Ti2NbBi (P4_2/mmc, No. 131) (wavelength: 633, thickness: 10) was studied in PBEsol, where its minimum ħω_p over polarizations equals 3.45 eV, its ratio of the second-largest to the largest principal plasma energy equals 1, its reflectance at 633 nm equals 56 %, its localized surface plasmon resonance quality factor −ε1/ε2 at 633 nm equals 0.08, its color coordinate L* equals 78 and its redness (a*) equals 3.